DFT results

| Formula | Space group | Functional | Magnetization M [μB per atom] |
|---|---|---|---|
| HfTaIr | P4/nmm | PBE | 0.00 |